DFT (r2SCAN) gives Al5Co4Ta (#123) a density of states at the Fermi level of 0.31 per eV per atom.

DFT (r2SCAN) gives NbCaN2 (#166) a K0 of 206 GPa.

r2SCAN+U shifted to the HSE06 gap predicts that Li3MnTaO6 (C2) has a RI (λ = 589 nm, ⊥ ab plane) of 2.08, a refractive index n along [010] at λ = 589 nm of 2.17 and a refractive index for 589 nm light polarised parallel to the a-axis of 2.19.

r2SCAN+rVV10 predicts that Ag3TeSe2 (#11) has a Se 4p orbital occupancy per atom of 4.7 and an occupied Se 4p band center relative to the Fermi level of -2.85 eV.

DFT (r2SCAN) predicts that AuCu4Pd5 (#123) has a Pd 4d orbital occupancy per atom of 9.5, an occupied Pd 4d band center relative to the Fermi level of -2.29 eV, a Cu 3d orbital occupancy per atom of 9.8, an occupied Cu 3d band center relative to the Fermi level of -1.96 eV, an Au 5d orbital occupancy per atom of 9.7 and an occupied Au 5d band center relative to the Fermi level of -3.78 eV.

r2SCAN+rVV10 gives ordered SnTa0.5Nb0.5Te2 (#187) a plasma energy of 3.43 eV, a r.m.s. Fermi speed of 4.90 ×10⁵ m/s, a product of resistivity and mean free path of 25.6 ×10⁻¹⁶ Ω m², a minimum plasma energy ħω_p of 1.67 eV, an ωp,max of 4.03 eV and a ρλ product along the best axis of 19.8 ×10⁻¹⁶ Ω m².

DFT (r2SCAN) predicts that GaInPt5 (#123) has a shortest Pt–Ga bond length of 2.53 Å and a shortest Pt–In bond length of 2.82 Å.

DFT (r2SCAN) predicts that ZnRuCa2N (#123) has a plasma energy of 4.40 eV, a r.m.s. Fermi speed of 5.60 ×10⁵ m/s, a product of resistivity and mean free path of 15.3 ×10⁻¹⁶ Ω m², a minimum plasma energy ħω_p of 3.21 eV, an ωp,max of 6.12 eV and a ρλ product along the best axis of 8.21 ×10⁻¹⁶ Ω m².

DFT (r2SCAN) predicts that the 193Ir Mössbauer spectrum of BaIr4In6 (I-42m) has an Ir Mössbauer isomer shift with respect to iridium metal of -0.51 mm/s.

r2SCAN+rVV10 gives C14H13PS (#4) a shortest C–H bond length of 1.08 Å, a shortest C–C distance of 1.39 Å, a shortest C–P bond length of 1.80 Å and a shortest P–S bond length of 1.96 Å.

DFT (r2SCAN) gives Rb3RuOF5 (I4mm) an abs(CQ) for O of 2.59 MHz and a highest pure quadrupole resonance frequency of oxygen of 0.776 MHz.

DFT (r2SCAN) predicts that Ti2Ir5ZnB2 (P4/mbm) has a Ti 3d orbital occupancy per atom of 2.8, an occupied Ti 3d band center relative to the Fermi level of -2.94 eV, an Ir 5d orbital occupancy per atom of 8.0, an occupied Ir 5d band center relative to the Fermi level of -4.13 eV, a Zn 3d orbital occupancy per atom of 9.9 and an occupied Zn 3d band center relative to the Fermi level of -7.66 eV.

DFT (r2SCAN) gives SnAlV6 (#200) a logarithmic volume derivative of the magnetic moment of 2.74 and a B of 121 GPa.

DFT (r2SCAN) predicts that Al3Mn4Nb2C3 (#15) has a Nb 4d orbital occupancy per atom of 4.2, an occupied Nb 4d band center relative to the Fermi level of -3.17 eV, a Mn 3d orbital occupancy per atom of 5.7, an occupied Mn 3d band center relative to the Fermi level of -2.75 eV, an Al 3p orbital occupancy per atom of 2.4 and an occupied Al 3p band center relative to the Fermi level of -3.92 eV.

DFT (r2SCAN) gives Sn3CuBa3 (#12) a shortest Cu–Sn bond length of 2.74 Å, a shortest Sn–Sn distance of 2.87 Å and a shortest Ba–Sn bond length of 3.40 Å.

DFT (r2SCAN) gives AgPd8Sr3 (#160) an ε″ (interband, 0.5 eV) of 57, an ε″ (interband, 0.75 eV) of 34, an ε″ (interband, 1 eV) of 35, an ε″ (interband, 1.25 eV) of 27, an ε″ (interband, 1.5 eV) of 24 and an ε″ (interband, 2 eV) of 16.

r2SCAN+rVV10 predicts that TlRbSiS3 (#12) has an electron mass 2° off the [10−1] direction of 0.78 mₑ, an electron effective mass along b of 0.94 mₑ and an electron effective mass at 21° from the normal to the ab plane of 2.4 mₑ.

r2SCAN+rVV10 gives Sr3GeS4 (#47) an electron effective mass along b of 0.083 mₑ and an electron m* (∥ a) of 1.8 mₑ.

DFT (r2SCAN) gives Mn3ZnC2 (P63/mmc) a mean Bader charge on manganese atoms of 0.98 e, a mean Bader charge on zinc atoms of -0.22 e and a mean Bader charge on carbon atoms of -1.35 e.

r2SCAN+rVV10 gives C13H13Br3O3 (P-1) a mean Bader charge on carbon atoms of 0.23 e, a mean Bader charge on hydrogen atoms of 0.06 e, a mean Bader charge on oxygen atoms of -1.14 e and a mean Bader charge on bromine atoms of -0.10 e.

r2SCAN+U gives CrEuGeO5 (#55) a theoretical minimum direct band gap of 0.20 eV.

hybrid DFT (HSE06) gives Np3InRb4S8 (#166) a theoretical Eg of 0.28 eV.

DFT (r2SCAN) gives Ga5PdSc (#123) (remark: metallic, and in good metals electrons carry most of the heat) a carrier thermal conductivity at room temperature according to the Wiedemann–Franz law of 44 W/(m·K), a Pugh ratio (K/G) of 2.38, a longitudinal speed of sound of 4.58 km s⁻¹, a transverse sound velocity of 2.38 km s⁻¹, a Debye sound velocity vD of 2.66 km s⁻¹, a characteristic Debye temperature Θ of 307 K and a lower limit of lattice thermal conductivity of 0.78 W/(m·K).

hybrid DFT (HSE06) gives NpRh3Tl3S8 (#166) a theoretical minimum direct band gap of 0.40 eV.

DFT (r2SCAN) predicts that PbSr2F6 (#71) has an E_form of -3.68 eV atom⁻¹.

r2SCAN+rVV10 gives UOI (C2/m) an electron effective mass m* of 6.60 mₑ.

DFT (r2SCAN) gives GaIn2Ba2 (#12) (remark: metallic, and in good metals electrons carry most of the heat) a Pugh ratio (K/G) of 1.58, a longitudinal speed of sound of 3.21 km s⁻¹, a transverse sound velocity of 1.88 km s⁻¹, a Debye sound velocity vD of 2.09 km s⁻¹, a characteristic Debye temperature Θ of 188 K and a lower limit of lattice thermal conductivity of 0.36 W/(m·K).

DFT (r2SCAN) predicts that Sn3GaSr3 (#12) has a principal EFG component Vzz at the Ga site of 0.94 ×10²¹ V/m², an electric field gradient asymmetry η at the gallium nucleus of 0.52, an abs(CQ) for Ga of 3.87 MHz and a highest pure quadrupole resonance frequency of gallium of 2.02 MHz.

r2SCAN+rVV10 predicts that ScTe5 (#8) has a Sc 3d orbital occupancy per atom of 1.8, an occupied Sc 3d band center relative to the Fermi level of -2.22 eV, a Te 5s orbital occupancy per atom of 1.9, an occupied Te 5s band center relative to the Fermi level of -11.28 eV, a Te 5p orbital occupancy per atom of 4.2 and an occupied Te 5p band center relative to the Fermi level of -2.96 eV.

DFT (r2SCAN) predicts that Sr6FeC2N7 (#18) has a mean Bader charge on strontium atoms of 1.47 e, a mean Bader charge on iron atoms of 0.19 e, a mean Bader charge on carbon atoms of 1.58 e and a mean Bader charge on nitrogen atoms of -1.74 e.

DFT (r2SCAN) predicts that ordered Hf0.75Zr0.25Ir3 (#123) has an unscreened free-carrier plasma energy ħω_p of 5.93 eV, a lowest principal unscreened plasma frequency of 5.75 eV, a ħω of the lowest plasmon of 14.04 eV, a solar absorptivity of the opaque material of 40 %, a daylight transmittance of a 10 nm film of 24 % and a spectral width of the hyperbolic regime of 0.00 eV.

GW (G₀W₀@r2SCAN) predicts that Zn2TeSe (Cm) has a theoretical Eg of 2.36 eV. Experiment gives ZnSe0.5Te0.5 (alloy, F-43m) a band gap of 2.12 eV.